{"formula": "YNiC2", "sg": "#38", "case": "(102)-oriented surface, no spin", "xc": "r2SCAN", "surface energy [J/m²]": 1.7}
{"formula": "VCoAl", "sg": "#63", "case": "(001)-oriented surface, no spin", "xc": "PBEsol", "surface energy [J/m²]": 2.6}
{"formula": "Al2Se3", "sg": "#9", "case": "(110)-oriented surface", "xc": "r2SCAN", "remark": "may be polar", "surface energy [J/m²]": 0.4}
{"formula": "Ca2PtO4", "sg": "#55", "case": "(101)-oriented surface", "xc": "r2SCAN", "surface energy [J/m²]": 1.6}
{"formula": "BaAgBi", "sg": "#194", "case": "(10-11)-oriented surface", "xc": "r2SCAN", "surface energy [J/m²]": 0.5}
{"formula": "Ni2HfSb", "sg": "#194", "case": "(10-10)-oriented surface, no spin", "xc": "r²SCAN+rVV10", "surface energy [J/m²]": 2.0}
{"formula": "Sc2TiIr5B2", "sg": "#127", "case": "(201)-oriented surface", "xc": "r2SCAN", "surface energy [J/m²]": 2.4}
{"formula": "NdCo9Si4", "sg": "#140", "case": "(100)-oriented surface", "xc": "r2SCAN", "surface energy [J/m²]": 2.3}
{"formula": "Na3LiGa4Se6", "sg": "C2/m", "case": "(131) surface", "xc": "r²SCAN+rVV10", "surface energy [J/m²]": 0.4}
{"formula": "Sc4TlS2", "sg": "Cmcm", "case": "(011) surface", "xc": "r²SCAN+rVV10", "surface energy [J/m²]": 1.3}
{"formula": "KHo(CO3)2", "sg": "C2/c", "case": "(22-1) surface", "xc": "r2SCAN", "surface energy [J/m²]": 0.5}
{"formula": "Ga3AlN4", "sg": "#8", "case": "(11-1)-oriented surface", "xc": "r2SCAN", "surface energy [J/m²]": 2.0}
{"formula": "LaAu2Al2", "sg": "#129", "case": "(001)-oriented surface", "xc": "r2SCAN", "surface energy [J/m²]": 1.4}
{"formula": "La2MgAl3", "sg": "#166", "case": "(0001)-oriented surface", "xc": "r²SCAN+rVV10", "surface energy [J/m²]": 1.3}
{"formula": "Ta2Te2Se", "sg": "#12", "case": "(20-1)-oriented surface", "xc": "r²SCAN+rVV10", "surface energy [J/m²]": 0.2}
{"formula": "FePd2", "sg": "#164", "case": "(01-11)-oriented surface", "xc": "r2SCAN", "surface energy [J/m²]": 1.5}
{"formula": "La3Ni3Zn", "sg": "#63", "case": "(021)-oriented surface, no spin", "xc": "r2SCAN", "surface energy [J/m²]": 0.9}
{"formula": "WCr2", "sg": "#139", "case": "(211)-oriented surface", "xc": "r2SCAN", "surface energy [J/m²]": 3.3}
{"formula": "Ag16Al15SbTe8Se24", "sg": "#1", "case": "(110)-oriented surface", "xc": "r2SCAN", "surface energy [J/m²]": 0.4}
{"formula": "YNi6Ge4", "sg": "#187", "case": "(20-21)-oriented surface, no spin", "xc": "r2SCAN", "surface energy [J/m²]": 1.4}
{"formula": "BiSbS3", "sg": "Pnma", "case": "(100) surface", "xc": "r²SCAN+D4", "surface energy [J/m²]": 0.2}
{"formula": "Li2Zn5Si5O16", "sg": "#1", "case": "(001)-oriented surface", "xc": "r²SCAN+U", "surface energy [J/m²]": 1.0}
{"formula": "Sc2CoSi2", "sg": "#12", "case": "(20-1)-oriented surface", "xc": "r2SCAN", "surface energy [J/m²]": 1.3}
{"formula": "Sn15SiO32", "sg": "#69", "case": "(211)-oriented surface", "xc": "r2SCAN", "surface energy [J/m²]": 1.7}
{"formula": "FeTaSe3", "sg": "#11", "case": "(100)-oriented surface", "xc": "r²SCAN+rVV10", "surface energy [J/m²]": 0.2}
{"formula": "Pd2Te3", "sg": "R-3m", "case": "(0001) surface", "xc": "r²SCAN+rVV10", "surface energy [J/m²]": 0.3}
{"formula": "Nb2Co3Ge", "sg": "#194", "case": "(20-21)-oriented surface", "xc": "r2SCAN", "surface energy [J/m²]": 2.5}
{"formula": "Hf3V3N", "sg": "#227", "case": "(311)-oriented surface", "xc": "r²SCAN+rVV10", "surface energy [J/m²]": 2.5}
{"formula": "Zr2Co17", "sg": "#166", "case": "(12-32)-oriented surface", "xc": "r2SCAN", "surface energy [J/m²]": 2.5}
{"formula": "TlBiSe2", "sg": "R-3m", "case": "(0001) surface", "xc": "r2SCAN", "surface energy [J/m²]": 0.2}
{"formula": "La3GaSe6", "sg": "#36", "case": "(021)-oriented surface", "xc": "r2SCAN", "surface energy [J/m²]": 0.5}
{"formula": "LaRuGe3", "sg": "I4mm", "case": "(001) surface", "xc": "r2SCAN", "surface energy [J/m²]": 1.3}